| Formula | Case | Method | d(Sn–O) for the bond to the leaving group [Å] |
|---|---|---|---|
| INT3 of Sn-O bond cleavage in the Sn(OH)₃-OSn(OH)₃ cluster model of SnO₂ by H₃PO₄ in aqueous solution | no further explicit waters, etchant at 1 mol/L, a path on which the metal first binds the new group; at this point: with the bond whole and a new group other than water on the metal | B3LYP-D4/C-PCM | 2.225 |